DFT results

Crystal  Space group  System  Theory  Remark  Result
Pt₂Ge₂TeSe  P2₁  -  r²SCAN+rVV10  -  calculated band gap Eg 0.3 eV
InTe₂  P6₃/mmc  -  rVV10  -  cell volume per atom 32 Å3/atom
In₂AgAuNi  P3m1  -1% [112̄0] uniaxial strain  PBEsol+DMFT  -  largest lasting magnetic moment of any d shell in the paramagnetic regime 0.111 Bohr magnetons; max. d-shell μ_inst 0.976 Bohr magnetons; effective mass enhancement 1.275
AlCoNO  Pmc2₁  -  MACE-MPA-0 (machine-learned potential)  not the ground state  cell volume per atom 11 Å3/atom
CuAg  R3̄m  -1.5% [0001] uniaxial strain  DFT-PBEsol  -  cell volume per atom 14 Å3/atom
Fe₃CoN₄  Pmm2  -  MS1  doubtful: it includes the strain energy of another functional's geometry  energy per atom referenced to the Pc atomic arrangement -0.211 meV atom⁻¹
AmOCl  P4/nmm  +2.25% uniaxial deformation along [110], cell otherwise fixed  PBEsol+SOC  doubtful  density of states N(E) averaged over approximately EF ± 0.2 eV 1.557 states/eV per atom
HfSi₆C₃Ge₄  Cm  -  MS1  doubtful: it includes the strain energy of another functional's geometry  enthalpy of formation 0.1 eV/atom
LaTaN2O  Fmmm  +1.5% biaxial strain in the (100) plane  DFT-HSE06  -  a 7.821 Å; cell length b 8.122 Å; unit-cell parameter c 8.366 Å; theoretical density 9.095 g/cm³; avg. NN distance rNN 2.151 Å; shortest O–neighbor distance in the first coordination shell 2.018 Å
NbCoNiAl  F-43m  -  DFT-PBEsol  -  elastic stiffness coefficient c12 188.6 GPa; elastic stiffness coefficient c44 82.13 GPa; maximum local spin moment 0.459 Bohr magnetons; magnetocrystalline anisotropy energy (positive for an easy axis) 0.000 meV atom⁻¹; magneto-crystalline anisotropy energy (MAE) per volume (positive values favour an easy axis) 0.000 MJ/m³; orbital part of the moment on the most strongly magnetic element 0.023 Bohr magnetons
UCs₂O₄  I4/mmm  under biaxial strain of +2.25% in the (001) plane  DFT-HSE06  doubtful: the k-points may have missed a band edge, or a crossing of bands  calculated band gap Eg 3.7 eV
InMgBr₃  Pnma  -  r²SCAN+rVV10  -  effective mass of electrons 0.54 m_e
Ru₃Al₃Ti₂  R3̄m  -  PET-OMat-S (machine-learned potential)  -  elastic stiffness coefficient c44 58.02 GPa; νH 0.303; polycrystalline longitudinal elastic wave velocity vl 6.053 km/s; S-wave velocity of the polycrystalline material 3.216 km/s; elastic-constant Debye temperature TD 434.6 K
AgBaF₆  C2/m  -  OFR2  -  density of states N(E) averaged over approximately EF ± 0.2 eV 0.478 states/eV per atom
Pd₅GeP  P4/mmm  -  DFT-PBEsol  -  bulk modulus B 190 GPa
FeN3O3Br  P63mc  at 1 GPa  rVV10  doubtful  effective mass of electrons 4.87 m_e
β-PbO₂  -  +1% biaxial (110) strain at constant perpendicular cell length  DFT-r2SCAN  -  avg. NN distance rNN 2.184 Å; shortest O–neighbor distance in the first coordination shell 2.174 Å; longest O–X distance (X = first-shell neighbor) 2.203 Å
AuIrHf  Cmcm  -  DFT-PBEsol  -  density of states N(E) averaged over approximately EF ± 0.2 eV 0.484 states/eV per atom; shear modulus (VRH average) 65.59 GPa; Hill Young's modulus EH 177.7 GPa; νH 0.355; polycrystalline longitudinal elastic wave velocity vl 4.011 km/s; S-wave velocity of the polycrystalline material 1.903 km/s
Ga6NP4As  P3m1  -  optPBE-vdW  -  cell volume per atom 20 Å3/atom
BiScO₃  Cc  -  HSE06+BSE  -  refractive index at 589 nm including excitonic effects 2.553
HgPb₅S₆  C2/m  +1.6% biaxial (001) strain at constant perpendicular cell length  DFT-r2SCAN  -  effective mass of electrons 0.23 m_e
BiAgCs₂Cl₆ double perovskite  -  -  DFT-PBEsol  -  ⟨ε∞⟩ 4.462; zero-frequency electronic refractive index (directional average) 2.112; Δn (ne − no) 0.000
MnPdHf  I4mm  -  r²SCAN+rVV10  not the ground state  cell volume per atom 17 Å3/atom
Cs4KCuO2Te  P4/mmm  -  DFT-PBEsol  doubtful  ⟨ε∞⟩ 3.780; zero-frequency electronic refractive index (directional average) 1.944